Computed values

Compound; System; Functional; Remark; Infrared intensity gained (per cell, as that of one line of the same height) [km/mol]
SiO2(101) (α-cristobalite, 4.9 single silanols/nm²); gain peak (mostly the O-H stretch of hydrogen-bonded OH bonded to Si) in the infrared difference spectrum (after less before, reacting groups only, field normal to the surface, 20 cm-1 line width) of the step O-HfBr3* + H2S → O-HfBr2(SH)* + HBr (earlier: HfBr4 binds at O-H and loses Br as HBr), A_cell = 1.6 nm²; r2SCAN+rVV10; "not checked against measurements; the product may have lower forms"; 220